{"compound": "amorphous In-Zn oxide (In:Zn = 2:1)", "system": "In atom (bonded to 6 O; to 5 O without the defect; 2.81 Å from the defect) at an O vacancy (charge 0; the missing O was bonded to 4 In; nearest metals In at 1.7 Å, In at 2.4 Å, In at 2.5 Å, In at 2.8 Å and Zn at 3.7 Å)", "method": "r²SCAN", "remark": "not checked against measurements; a learned potential made the glass; includes a lasting rearrangement of the glass; with the core hole its sign may differ", "initial-state In 1s binding-energy shift (relative to its element's mean in the defect-free film) [eV]": 0.38, "initial-state In 1s binding-energy shift (relative to the same atom without the defect) [eV]": 0.41}